First-principles data

Al1 Au2 (Fm$\bar{3}$m)
functional: r²SCAN+rVV10
D$_{calc}$: 12.86 g cm⁻³
formation energy ΔE$_{cp}$ relative to the most competing phases: 42 meV per atom
atomization energy per atom: 4.06 eV per atom
DOS at the Fermi level: 0.32 per eV per atom